{"compound": "Y8Si", "space_group": "Cmcm", "method": "r2SCAN", "formation enthalpy [eV/atom]": -0.2}
{"compound": "Sn2TeO6", "space_group": "P2_1/c, No. 14", "system": "no spin", "method": "r²SCAN+rVV10", "formation enthalpy [eV/atom]": -1.6}